Simulation summary

Task: estimate the MACE-MPA-0 (machine-learned potential) result for ZrCoGe₂ (P4/nmm, #129).
Answer: E_f -0.5 eV atom⁻¹

Task: estimate the HSE result for SrPdSb (P6₃/mmc, #194) (remark: doubtful: it includes the strain energy of another functional's geometry).
Answer: E_f -1.1 eV atom⁻¹

Q: What does PET-OMAD-S (machine-learned potential) give for Pb₃SiGe₄ (R3m, #160)?
A: The E_f is 0.2 eV atom⁻¹.

Task: estimate the PET-OMAD-S (machine-learned potential) result for Sn3Zn3Te5Se (Cm) (remark: doubtful: it includes the strain energy of another functional's geometry).
Answer: E_f -0.2 eV atom⁻¹

Q: What does rVV10 give for TeCl (C2/m, #12)?
A: The E_f is -0.5 eV atom⁻¹.

Q: What does TPSS give for TaPt (P4/mmm)?
A: The E_f is -0.6 eV atom⁻¹.

Task: estimate the HSE result for Cd₂HfO₄ (C2/m, #12).
Answer: E_f -2.1 eV atom⁻¹

Q: What does r²SCAN give for MgVO₂ (C2/m, #12)?
A: The E_f is -2.6 eV atom⁻¹.

Task: estimate the LDA result for Sr₂IrPtN₂ (Pmmm, #47).
Answer: E_f -0.9 eV atom⁻¹

Task: estimate the SCAN result for Lu₂PtAg (P4/mmm, #123).
Answer: E_f -1.0 eV atom⁻¹

Q: What does r²SCAN give for ordered Ba₀.₅Sr₀.₅GeO₃ (Fm3̄m, #225)?
A: The E_f is -2.4 eV atom⁻¹.

Q: What does LDA give for Ba₂Ca₃Bi₂O₂ (P4̄m2, #115)?
A: The E_f is -1.9 eV atom⁻¹.